ZrTiSe3Te (space group P3m1) | HSE06 hybrid DFT | electronic DOS in a window of about ±0.2 eV centered on the Fermi energy: 0.139 states/eV per atom
NaMgLaAg (space group F-43m) | r²SCAN+rVV10 | electronic DOS in a window of about ±0.2 eV centered on the Fermi energy: 0.887 states/eV per atom | mean Fermi speed: 3.509 10⁵ m/s
Ir4Cu3 (space group R3) | r2SCAN meta-GGA | electronic DOS in a window of about ±0.2 eV centered on the Fermi energy: 0.927 states/eV per atom
PtCu2 (space group P-3m1) | HSE06 hybrid DFT | electronic DOS in a window of about ±0.2 eV centered on the Fermi energy: 0.267 states/eV per atom | mean Fermi speed: 10.73 10⁵ m/s